First-principles data

According to r²SCAN ΔSCF on r²SCAN+rVV10 geometries, a C atom (in C2H6Al; bonded to 3 H and Al; one of 2 alike) of the adsorbed product of the step O-SiMe3* + Al2Me6 → O-Al2Me5* + SiMe4 (earlier: SiMe3(NMe2) binds at O-H and loses NMe2 as HNMe2) on α-cristobalite SiO2(101) surface with 4.9 single silanol groups per nm² (coverage 0.61 per nm²) (remark: not checked against measurements; the product may have lower forms) has a core-level C 1s binding-energy shift (relative to C bonded to 3 H and Al in gaseous Al2Me6) of -0.31 eV, an initial-state part of the C 1s shift (relative to C bonded to 3 H and Al in gaseous Al2Me6) of 0.21 eV and a final-state (screening) part of the C 1s shift (relative to C bonded to 3 H and Al in gaseous Al2Me6) of -0.52 eV.